DFT results

| Compound | Symmetry | Case | Theory | Remark | Result |
|---|---|---|---|---|---|
| cubic Y2O3 | Ia-3 | Hf on Y's site next to Si on Y's site, in its lowest form at each charge | r2SCAN meta-GGA | the supercell may bias an open shell's anisotropy; not checked against measurements | lowest principal value of the elastic dipole (positive if it expands the crystal) (charge -1, Fermi level at the valence band top) -10.1 eV; middle principal value of the elastic dipole (positive if it expands the crystal) (charge -1, Fermi level at the valence band top) 2.2 eV; highest principal value of the elastic dipole (positive if it expands the crystal) (charge -1, Fermi level at the valence band top) 3.7 eV |
| w-aluminum nitride | - | complex formed by substitutional Ca on the Al site and substitutional S on the N site (CaAl–SN), minimum-energy configuration at every charge state | r2SCAN meta-GGA | not checked against measurements | lowest principal value of the elastic dipole (positive if it expands the crystal) (charge +1, Fermi level at the valence band top) 30.2 eV; middle principal value of the elastic dipole (positive if it expands the crystal) (charge +1, Fermi level at the valence band top) 30.9 eV; highest principal value of the elastic dipole (positive if it expands the crystal) (charge +1, Fermi level at the valence band top) 32.3 eV |
| wurtzite gallium nitride | - | complex formed by substitutional Cd on the Ga site and substitutional S on the N site (CdGa–SN), minimum-energy configuration at every charge state | HSE06 hybrid DFT | not checked against measurements | lowest principal value of the elastic dipole (positive if it expands the crystal) (charge 0) 22.1 eV; middle principal value of the elastic dipole (positive if it expands the crystal) (charge 0) 25.9 eV; highest principal value of the elastic dipole (positive if it expands the crystal) (charge 0) 26.2 eV |
| monoclinic HfO2 | P21/c | Mg on Hf's site next to Sn on Hf's site, in its lowest form at each charge | r2SCAN meta-GGA | not checked against measurements | lowest principal value of the elastic dipole (positive if it expands the crystal) (charge 0) -5.4 eV; middle principal value of the elastic dipole (positive if it expands the crystal) (charge 0) -1.2 eV; highest principal value of the elastic dipole (positive if it expands the crystal) (charge 0) 5.5 eV |
| zinc-blende ZnTe | - | complex formed by substitutional N on the Te site and the Te vacancy (NTe–VTe), minimum-energy configuration at every charge state | HSE06 hybrid DFT | not checked against measurements | lowest principal value of the elastic dipole (positive if it expands the crystal) (charge +1, Fermi level at the valence band top) -8.4 eV; middle principal value of the elastic dipole (positive if it expands the crystal) (charge +1, Fermi level at the valence band top) -7.9 eV; highest principal value of the elastic dipole (positive if it expands the crystal) (charge +1, Fermi level at the valence band top) -3.8 eV |
| α-alumina | - | complex formed by substitutional Ge on the Al site and the Al vacancy (GeAl–VAl), minimum-energy configuration at every charge state | HSE06 hybrid DFT | the spin is unsure; the supercell may bias an open shell's anisotropy; not checked against measurements | lowest principal value of the elastic dipole (positive if it expands the crystal) (charge 0) 4.2 eV; middle principal value of the elastic dipole (positive if it expands the crystal) (charge 0) 6.6 eV; highest principal value of the elastic dipole (positive if it expands the crystal) (charge 0) 9.9 eV |
| wurtzite ZnO | P63mc | Ag on Zn's site next to Ga on Zn's site, in its lowest form at each charge | HSE06 hybrid DFT | not checked against measurements | lowest principal value of the elastic dipole (positive if it expands the crystal) (charge 0) 6.2 eV; middle principal value of the elastic dipole (positive if it expands the crystal) (charge 0) 6.3 eV; highest principal value of the elastic dipole (positive if it expands the crystal) (charge 0) 7.1 eV |
| zinc-blende ZnS | - | complex formed by substitutional Ag on the Zn site and the Zn vacancy (AgZn–VZn), minimum-energy configuration at every charge state | HSE06 hybrid DFT | the pair may not be bound; not checked against measurements | lowest principal value of the elastic dipole (positive if it expands the crystal) (charge -3, Fermi level at the valence band top) 0.4 eV; middle principal value of the elastic dipole (positive if it expands the crystal) (charge -3, Fermi level at the valence band top) 1.0 eV; highest principal value of the elastic dipole (positive if it expands the crystal) (charge -3, Fermi level at the valence band top) 1.5 eV |
| monoclinic ZrO2 | P21/c | Nb on Zr's site next to a vacancy of O, in its lowest form at each charge | HSE06 hybrid DFT | the supercell may bias an open shell's anisotropy; not checked against measurements | lowest principal value of the elastic dipole (positive if it expands the crystal) (charge -1, Fermi level at the valence band top) -3.7 eV; middle principal value of the elastic dipole (positive if it expands the crystal) (charge -1, Fermi level at the valence band top) -2.0 eV; highest principal value of the elastic dipole (positive if it expands the crystal) (charge -1, Fermi level at the valence band top) 2.4 eV |
| rutile tin dioxide | P42/mnm | substitutional vanadium on the Sn site, minimum-energy configuration at every charge state | DD-r2SCAN | not checked against measurements | lowest principal value of the elastic dipole (positive if it expands the crystal) (charge +1, Fermi level at the valence band top) -15.2 eV; middle principal value of the elastic dipole (positive if it expands the crystal) (charge +1, Fermi level at the valence band top) -14.2 eV; highest principal value of the elastic dipole (positive if it expands the crystal) (charge +1, Fermi level at the valence band top) -7.0 eV |
| rhombohedral lanthanum aluminate | - | Zn interstitial (Zn_i), lowest-energy state along the hop path | HSE06 hybrid DFT | rough, as the host's stress is far from linear; not checked against measurements | lowest principal value of the elastic dipole (positive if it expands the crystal) (charge +2, Fermi level at the valence band top) 14.1 eV; middle principal value of the elastic dipole (positive if it expands the crystal) (charge +2, Fermi level at the valence band top) 17.7 eV; highest principal value of the elastic dipole (positive if it expands the crystal) (charge +2, Fermi level at the valence band top) 35.4 eV |
| α-quartz silica | - | complex formed by substitutional As on the Si site and substitutional Zr on the Si site (AsSi–ZrSi), minimum-energy configuration at every charge state | DD-r2SCAN | not checked against measurements | lowest principal value of the elastic dipole (positive if it expands the crystal) (charge +1, Fermi level at the valence band top) -2.5 eV; middle principal value of the elastic dipole (positive if it expands the crystal) (charge +1, Fermi level at the valence band top) 4.4 eV; highest principal value of the elastic dipole (positive if it expands the crystal) (charge +1, Fermi level at the valence band top) 9.8 eV |
| silicon-I | - | complex formed by Ga on a lattice site and Pt on a lattice site (GaSi–PtSi), minimum-energy configuration at every charge state | HSE06 hybrid DFT | - | lowest principal value of the elastic dipole (positive if it expands the crystal) (charge 0) -2.3 eV; middle principal value of the elastic dipole (positive if it expands the crystal) (charge 0) -0.8 eV; highest principal value of the elastic dipole (positive if it expands the crystal) (charge 0) 7.4 eV |
| theta-tantalum nitride | - | complex formed by substitutional Re on the Ta site and the Ta vacancy (ReTa–VTa), lowest-energy state along the hop path | RPBE | a rival form or path lies close; not checked against measurements | lowest principal value of the elastic dipole (positive if it expands the crystal) -23.3 eV; middle principal value of the elastic dipole (positive if it expands the crystal) -9.6 eV; highest principal value of the elastic dipole (positive if it expands the crystal) -6.3 eV |
| β-gallium oxide | C2/m | complex formed by substitutional Mg on the Ga site and substitutional S on the O site (MgGa–SO), minimum-energy configuration at every charge state | HSE06 hybrid DFT | not checked against measurements | lowest principal value of the elastic dipole (positive if it expands the crystal) (charge +1, Fermi level at the valence band top) 5.9 eV; middle principal value of the elastic dipole (positive if it expands the crystal) (charge +1, Fermi level at the valence band top) 17.5 eV; highest principal value of the elastic dipole (positive if it expands the crystal) (charge +1, Fermi level at the valence band top) 21.5 eV |
| 4H-silicon carbide | P63mc | complex formed by substitutional Sc on the Si site and a C interstitial (Sc_Si–C_i), minimum-energy configuration at every charge state | DD-r2SCAN | not checked against measurements | lowest principal value of the elastic dipole (positive if it expands the crystal) (charge -1, Fermi level at the valence band top) 17.0 eV; middle principal value of the elastic dipole (positive if it expands the crystal) (charge -1, Fermi level at the valence band top) 26.3 eV; highest principal value of the elastic dipole (positive if it expands the crystal) (charge -1, Fermi level at the valence band top) 44.0 eV |